Formula & Symmetry & Case & Functional & Remark & Result \\
\hline
amorphous SiO2 capped with amorphous HfO2 & - & Hf atom (bonded to 5 O at 1.93 to 2.13 Å; 2.0 Å from the defect's centre; 1.3 Å into the amorphous HfO2 from the interface) at an O vacancy (charge +2; 0.3 Å into the amorphous HfO2 from the interface) in a stack & HSE06 ΔSCF & atoms' shifts narrowly missed their lab check; one small model of the interface; includes a wider rearrangement of the stack; atoms move off their sites; the frozen core made Hf's shifts 21% too large in test molecules & change in the same atom's Hf 4f binding energy on introducing the defect 1.15 eV \\
amorphous In2O3 capped with amorphous HfO2 & - & Hf atom (bonded to 6 O at 2.02 to 2.43 Å and 1 F at 2.09 Å; bonded to the added F; 0.7 Å into the amorphous HfO2 from the interface) at an O vacancy with added 2 F (charge 0; 0.8 Å into the amorphous In2O3 from the interface) in a stack & PBEsol ΔSCF on HSE06 geometries & atoms' shifts narrowly missed their lab check; one small model of the interface; the frozen core made Hf's shifts 21% too large in test molecules & E_B − ⟨E_B⟩ for Hf 4f (average taken inside the amorphous HfO2 without the defect) 0.13 eV; Hf 4f binding energy shift due to initial-state effects, relative to the line averaged over the interior of the amorphous HfO2 before the defect is introduced 0.17 eV; Hf 4f final-state shift, referenced to the mean peak position in the interior of the pristine amorphous HfO2 -0.04 eV \\
amorphous HfO2 on amorphous InGaZnO4 & - & Hf atom (bonded to 4 O at 1.95 to 2.01 Å and 1 F at 2.30 Å; bonded to the added F; 1.4 Å into the amorphous HfO2 from the interface) at an O vacancy with added F (charge +1; 0.8 Å into the amorphous InGaZnO4 from the interface) in a stack & HSE06 ΔSCF & atoms' shifts narrowly missed their lab check; one small model of the interface; includes a wider rearrangement of the stack; atoms move off their sites; the frozen core made Hf's shifts 21% too large in test molecules & change in the same atom's Hf 4f binding energy on introducing the defect 0.37 eV \\
amorphous HfO2 on amorphous Al2O3 & - & Hf atom (bonded to 1 H at 1.90 Å and 7 O at 2.00 to 2.73 Å; bonded to the added H; 1.1 Å into the amorphous HfO2 from the interface) at interstitial H (charge -1; 0.1 Å into the amorphous HfO2 from the interface) in a stack & r²SCAN ΔSCF on HSE06 geometries & atoms' shifts narrowly missed their lab check; one small model of the interface; includes a wider rearrangement of the stack; the frozen core made Hf's shifts 21% too large in test molecules & E_B − ⟨E_B⟩ for Hf 4f (average taken inside the amorphous HfO2 without the defect) -0.18 eV \\
corundum (Al2O3) & - & Hf atom occupying an Al lattice site, charge -1, atom: Hf with 6 O at 2.03 to 2.22 Å, part of the defect & PBEsol ΔSCF on r²SCAN geometries & such values missed their lab check, which had only other elements; the frozen core may make Hf's shifts 10 to 20% too large & Hf 4f XPS chemical shift vs. Hf on the Al site (q = +1) -2.62 eV \\
amorphous HfO2 between TiN(001) electrodes with 5.2 more O per nm² & - & Hf atom (bonded to 5 O at 2.00 to 2.14 Å and 1 F at 2.06 Å; bonded to the added F; 3.1 Å into the amorphous HfO2 from the electrode's outer plane) at interstitial F (2.5 Å into the amorphous HfO2 from the electrode's outer plane) in a stack & PBEsol ΔSCF on r²SCAN geometries & atoms' shifts narrowly missed their lab check; one small model of the interface; the stack has a lower, rebuilt form; includes a wider rearrangement of the stack; atoms move off their sites; the shift's zero is unsure by a few tenths of an eV; the frozen core made Hf's shifts 21% too large in test molecules & ΔE_B(Hf 4f) relative to the mean E_B 3 to 5.5 Å from the metal in amorphous HfO2 without the defect -0.13 eV; initial-state Hf 4f binding-energy shift with respect to the mean peak position 3–5.5 Å from the metal in amorphous HfO2 without the defect -0.22 eV; final-state component of the Hf 4f CLS vs. the mean line in defect-free a-HfO2 at 3–5.5 Å from the metal 0.09 eV \\
non-crystalline HfO2 on top of a single MoS2 monolayer & - & Hf atom (bonded to 7 O at 2.09 to 2.32 Å; 5.5 Å into the amorphous HfO2 from the interface) in a stack & HSE06 ΔSCF on HSE06+D3(BJ) geometries & atoms' shifts narrowly missed their lab check; one small model of the interface; the frozen core made Hf's shifts 21% too large in test molecules & Hf 4f BE shift (reference: mean peak position inside the amorphous HfO2 film) 0.32 eV \\
monoclinic HfO2 & #14 & Ti–O complex (Ti_Hf–O_i), charge 0, on the O site with 3 Hf at 2.04 to 2.14 Å, atom: Hf with 8 O at 2.06 to 2.27 Å, 2.2 Å from the defect & PBEsol ΔSCF on r²SCAN geometries & such values missed their lab check, which had only other elements; the frozen core may make Hf's shifts 10 to 20% too large & change in hafnium 4f binding energy from its perfect-crystal value 0.20 eV \\
HfZrO4 & #7 & Hf vacancy, polar orthorhombic phase, Hf and Zr in alternate (001) planes, charge -2, atom: Hf with 6 O at 2.01 to 2.22 Å, 3.9 Å from the defect & r²SCAN ΔSCF & such values missed their lab check, which had only other elements; the frozen core may make Hf's shifts 10 to 20% too large & change in hafnium 4f binding energy from its perfect-crystal value -0.15 eV; initial-state contribution to the Hf 4f core-level shift relative to the perfect crystal -0.15 eV; final-state term of the Hf 4f CLS (referenced to the defect-free bulk) 0.00 eV \\
orthorhombic Hf0.5Zr0.5O2 between W(001) electrodes with 6.0 more O per nm² & - & Hf atom (bonded to 6 O at 1.95 to 2.74 Å and 1 F at 2.23 Å; bonded to the added F; 3.2 Å into the orthorhombic Hf0.5Zr0.5O2 from the electrode's outer plane that the polarization points away from) at F on O's site (1.9 Å into the orthorhombic Hf0.5Zr0.5O2 from the electrode's outer plane that the polarization points away from) in a stack & PBEsol ΔSCF on r²SCAN geometries & atoms' shifts narrowly missed their lab check; one small model of the interface; the stack has a lower, rebuilt form; the frozen core made Hf's shifts 21% too large in test molecules & change in the same atom's Hf 4f binding energy on introducing the defect -0.02 eV; initial-state Hf 4f binding energy shift relative to the same atom in the defect-free structure -0.04 eV; final-state relaxation contribution to the Hf 4f BE shift vs. the same atom with no defect 0.02 eV \\
orthorhombic Hf0.5Zr0.5O2(100) on amorphous SiO2 & - & Hf atom (bonded to 7 O at 1.93 to 2.26 Å; 2.7 Å from the defect's centre; 1.3 Å into the orthorhombic Hf0.5Zr0.5O2 from the interface) at interstitial H (charge +1; 4.0 Å into the orthorhombic Hf0.5Zr0.5O2 from the interface) in a stack & HSE06 ΔSCF & atoms' shifts narrowly missed their lab check; one small model of the interface; the alloy is an ordered stand-in; the frozen core made Hf's shifts 21% too large in test molecules & core-level Hf 4f binding-energy shift (relative to the mean line inside the orthorhombic Hf0.5Zr0.5O2 without the defect) 0.21 eV \\
amorphous In3GaZn2O8 capped with amorphous HfO2 & - & Hf atom (bonded to 6 O at 2.04 to 2.24 Å and 1 Hf at 3.73 Å; 2.1 Å from the defect's centre; 6.0 Å into the amorphous HfO2 from the interface) at an O vacancy (charge 0; 4.4 Å into the amorphous HfO2 from the interface) in a stack & HSE06 ΔSCF & atoms' shifts narrowly missed their lab check; one small model of the interface; the frozen core made Hf's shifts 21% too large in test molecules & E_B − ⟨E_B⟩ for Hf 4f (average taken inside the amorphous HfO2 without the defect) -0.70 eV \\
monoclinic HfO2(010) between W(110) electrodes with 5.6 more O per nm² & - & Hf atom (bonded to 7 O at 2.00 to 2.30 Å; bonded to the added O; 2.7 Å into the monoclinic HfO2(010) from the electrode's outer plane) at interstitial O (1.5 Å into the monoclinic HfO2(010) from the electrode's outer plane) in a stack & LAK ΔSCF on r²SCAN geometries & atoms' shifts narrowly missed their lab check; one small model of the interface; without the defect, a final state screened by an electron from the metal, up to 1 eV under the poorly screened one; a final state screened by an electron from the metal, up to 1 eV under the poorly screened one; the frozen core made Hf's shifts 21% too large in test molecules & change in the same atom's Hf 4f binding energy on introducing the defect 0.02 eV \\
HfO2 on InP(001) with In termination & - & Hf atom (bonded to 7 O at 2.05 to 2.23 Å; 1.8 Å into the amorphous HfO2 from the interface) in a stack & HSE06 ΔSCF & atoms' shifts narrowly missed their lab check; one small model of the interface; the frozen core made Hf's shifts 21% too large in test molecules & Hf 4f BE shift (reference: mean peak position inside the amorphous HfO2 film) -0.27 eV \\
Al-doped HfO2/SiO2 on Si(001) & - & Hf atom (bonded to 6 O at 1.95 to 2.80 Å; 4.8 Å into the amorphous HfO2 from the SiO2/HfO2 interface nearest the channel's lower face) in a stack & HSE06 ΔSCF & atoms' shifts narrowly missed their lab check; one small model of the interface; a final state kept from drawing electrons into an empty level; the frozen core made Hf's shifts 21% too large in test molecules & Hf 4f BE shift (reference: mean peak position inside the amorphous HfO2 film) -0.17 eV \\
HfO2 on GaAs(001) with Ga termination & - & Hf atom (bonded to 6 O at 1.98 to 2.16 Å; 1.9 Å into the amorphous HfO2 from the interface) in a stack & HSE06 ΔSCF & atoms' shifts narrowly missed their lab check; one small model of the interface; the frozen core made Hf's shifts 21% too large in test molecules & Hf 4f BE shift (reference: mean peak position inside the amorphous HfO2 film) -0.38 eV \\
InGaZnO4 & #10 & Al–Hf complex (Al_Ga–Hf_In), Ga and Zn ordered in rows, charge +1, on the In site with 6 O at 2.17 to 2.23 Å, atom: Hf with 7 O at 2.07 to 2.34 Å, part of the defect & r²SCAN ΔSCF & such values missed their lab check, which had only other elements; the frozen core may make Hf's shifts 10 to 20% too large & Hf 4f XPS chemical shift vs. Hf on the Ga site (q = +1) 0.40 eV; initial-state component of the Hf 4f XPS chemical shift, referenced to hafnium substituting for gallium in the +1 charge state 0.47 eV; final-state screening term in ΔE_B(Hf 4f) relative to Hf_Ga(q = +1) -0.07 eV \\
amorphous HfO2 capped with amorphous La2O3 & - & Hf atom (bonded to 6 O at 1.96 to 2.42 Å; 0.4 Å into the amorphous La2O3 from the interface) in a stack & PBEsol ΔSCF on HSE06 geometries & atoms' shifts narrowly missed their lab check; one small model of the interface; the frozen core made Hf's shifts 21% too large in test molecules; includes this model's interface dipole & Hf 4f BE shift (reference: mean peak position inside the amorphous HfO2 film) -0.73 eV; Hf 4f XPS shift (initial-state part, referenced to the average peak position inside the amorphous HfO2 film) -0.78 eV; final-state (relaxation) component of the Hf 4f chemical shift referenced to the mean peak position inside the amorphous HfO2 0.05 eV \\
bixbyite In2O3 & - & Hf–vacancy complex (Hf_In–V_In), charge -2, on the In site with 6 O at 2.18 Å and the In site with 6 O at 2.13 to 2.23 Å, atom: Hf with 6 O at 1.97 to 2.24 Å, part of the defect & PBEsol ΔSCF on r²SCAN geometries & such values missed their lab check, which had only other elements; the frozen core may make Hf's shifts 10 to 20% too large & Hf 4f XPS chemical shift vs. Hf on the In site (q = +1) -1.29 eV \\